DFT results

In$_3$NSb$_2$ (I$\bar{4}$m2) by PBEsol => lowest optical-branch frequency at the BZ center (negative for an imaginary mode) 23.22 1/cm
PdNi$_2$Ge$_4$ (R$\bar{3}$m), biaxially strained by +4.5% in the (0001) plane, cell otherwise fixed by PBEsol => lowest optical-branch frequency at the BZ center (negative for an imaginary mode) 53.91 1/cm
GaAl2P3 (Imm2), at 2 GPa by r2SCAN => lowest optical-branch frequency at the BZ center (negative for an imaginary mode) 123.3 1/cm, directionally averaged lattice thermal conductivity κ$_L$ at 300 K 48.32 W/(m·K), κ$_l$,avg (300 K, no isotope scattering) 49.59 W/(m·K)
Cu$_2$HgPbS$_4$ (I$\bar{4}$2m) by HSE06 => lowest optical-branch frequency at the BZ center (negative for an imaginary mode) 46.84 1/cm
Ga$_4$Al$_3$NAs$_6$ (R3m), constrained to the Ga$_4$Al$_3$NP$_6$ lattice by PBEsol => lowest optical-branch frequency at the BZ center (negative for an imaginary mode) 31.14 1/cm
Ba$_2$Zn$_4$Al$_2$SiGe (Amm2), under uniaxial strain of -2.25% in the [001] direction, other dimensions fixed by r2SCAN => lowest optical-branch frequency at the BZ center (negative for an imaginary mode) 54.91 1/cm
α-bismuth, (11$\bar{2}$0) in-plane biaxial strain of +0.8% by PET-OMat-S (machine-learned potential) => lowest optical-branch frequency at the BZ center (negative for an imaginary mode) 79.50 1/cm
NbTa$_2$Mo (Fm$\bar{3}$m) by PBEsol => lowest optical-branch frequency at the BZ center (negative for an imaginary mode) 151.7 1/cm, electron MFP at 300 K 5.642 nm
SrMg2Au (Cmcm) by PBEsol => lowest optical-branch frequency at the BZ center (negative for an imaginary mode) 52.56 1/cm
NaBiS2 (R3m) by PET-OMAD-S (machine-learned potential) => lowest optical-branch frequency at the BZ center (negative for an imaginary mode) 82.48 1/cm
FeAlGe (P4/nmm) by r2SCAN => lowest optical-branch frequency at the BZ center (negative for an imaginary mode) 154.8 1/cm
BaAg$_2$Sb$_4$ (Fddd) by PBEsol => lowest optical-branch frequency at the BZ center (negative for an imaginary mode) -30.94 1/cm
Na2OsZnC6N6 (Fm-3m) by MACE-MPA-0 (machine-learned potential) => lowest optical-branch frequency at the BZ center (negative for an imaginary mode) -70.37 1/cm
KAlC$_2$O$_6$ (R$\bar{3}$) by r2SCAN => lowest optical-branch frequency at the BZ center (negative for an imaginary mode) 128.6 1/cm, one-third of the trace of the high-frequency dielectric tensor 2.471, static refractive index n(0) averaged over directions 1.572, signed birefringence (n$_ε$ − n$_ω$) -0.173
cubic manganese hexafluorozirconate (Fm$\bar{3}$m) by HSE06 (remark: doubtful: two programs disagree under PBEsol) => lowest optical-branch frequency at the BZ center (negative for an imaginary mode) 28.09 1/cm
Al$_4$NSb$_3$ (I$\bar{4}$2m), uniaxial strain ε = +3% along [110] by PBEsol => lowest optical-branch frequency at the BZ center (negative for an imaginary mode) 76.07 1/cm